| Formula | Space group | Case | Functional | Remark | Result |
|---|---|---|---|---|---|
| Na2SrBe2F8 | R-3m | +2.4% shear strain between [11-20] and [1-100] | HSE06 | - | conduction-band effective mass 0.56 m₀ |
| tetragonal CrVNbN₃ | I4mm | - | r2SCAN | doubtful | orbital magnetic moment μL of the most magnetic species -0.022 μB |
| ordered chalcopyrite ZnSnP₂ | - | -1% biaxial strain in the (001) plane | r2SCAN | - | volume per atom 22.3 Å³ per atom |
| Pd2NiIn | P4/mmm | on the lattice of Pd2AuIn | r2SCAN | doubtful: the run may have ended in a false, metastable or unconverged electronic or spin state | arithmetic mean of the Voigt and Reuss shear moduli 32.75 GPa; isotropic Young's modulus in the Voigt–Reuss–Hill (VRH) scheme 85.99 GPa; C11 101.7 GPa; C12 49.40 GPa; C13 68.51 GPa |
| Pb7Se3Te4 | R3m | - | vdW-DF-C09 | doubtful: it includes the strain energy of another functional's geometry | formation energy per atom -0.49 eV per atom |
| tetragonal CSe₂ | P4₂/mnm | - | rVV10 | - | bulk modulus B0 8 GPa |
| monoclinic In₃Ga₄AlP₈ | Pm | +6.75% shear strain between [100] and [010] | GLLB-SC | - | calculated smallest valence-to-conduction band gap at the same k-point 1.706 eV |
| rhombohedral MnFe₂Al₄ | R3̄m | - | HISS | - | calculated E_gap 0.00 eV |
| PbCd2S3 | P3m1 | - | MS0 | - | formation energy per atom -0.52 eV per atom |
| trigonal Fe₃Co₂Pd | P3̄m1 | - | revTPSS | - | magnetic moment 2.12 μB/atom |
| FeSi-type CoSi | - | +1% uniaxial strain along [111] | MACE-MPA-0 (machine-learned potential) | - | energy difference ΔE with respect to the unstrained lattice 1.138 meV/atom; uniaxial stress (tension positive) 3.370 GPa |
| ScHTeSe | Cmc21 | - | r²SCAN+D3(BJ) | - | reciprocal of the direction-averaged inverse hole effective mass 0.341 m₀ |
| cubic LiPd₂Sb | Fm3̄m | - | HSE06 | - | electronic DOS in a window of about ±0.2 eV centered on the Fermi energy 0.314 states/eV per atom; average Fermi velocity 10.39 10⁵ m/s |
| trigonal Pd₃Sb₂S₈ | P3̄m1 | - | rVV10 | - | volume per atom 25.9 Å³ per atom |
| orthorhombic CaV₂O₄ | Pnma | - | r2SCAN | - | formation energy per atom -2.90 eV per atom |
| FeH3 | Pm-3m | - | PBEsol+SOC | - | magnetic moment 0.15 μB/atom |
| Ni3Pt5Si4 | I-42m | I-42m order with 75% unlike pairs | r2SCAN | - | formation energy per atom -0.65 eV per atom |
| monoclinic C₂₈H₂₂O₂S₄ | P2₁/c | - | DD-r²SCANH | - | calculated smallest valence-to-conduction band gap at the same k-point 2.264 eV |
| orthorhombic PtNi₇B₄ | Cmm2 | - | optB86b-vdW | doubtful: it includes the strain energy of another functional's geometry | formation energy per atom -0.25 eV per atom |
| rhombohedral Li₆WO₆ | R3̄ | - | PBEsol | - | calculated density 4.392 g cm⁻³; ⟨dNN⟩ 1.930 angstrom; length of lattice vector a 7.796 angstrom; c-axis length 6.928 angstrom; avg. NN distance at the W site (6 neighbors) 1.930 angstrom |
| TiV2C2 | Immm | - | PET-MAD-S 1.6 (machine-learned potential) | - | arithmetic mean of the Voigt and Reuss shear moduli 120.6 GPa; isotropic Young's modulus in the Voigt–Reuss–Hill (VRH) scheme 299.9 GPa; isotropic Poisson ratio (VRH) 0.244; polycrystalline longitudinal sound velocity 8.258 km/s; shear sound speed (polycrystalline) 4.807 km/s; Debye temperature from elastic wave velocities 712.6 K |
| orthorhombic Fe₃Pt₂PdNi₆ | Pmm2 | - | HSE12s | doubtful: the cell isn't fully relaxed | magnetic moment 1.41 μB/atom |
| monoclinic Ti₂Nb₄Ni₉ | C2/m | - | r2SCAN | - | electronic DOS in a window of about ±0.4 eV centered on the Fermi energy 0.912 states/eV per atom; total-energy difference E − E(ordered Cm) 3.368 meV/atom |
| VRe | Imma | - | PBEsol | - | volume per atom 13.6 Å³ per atom |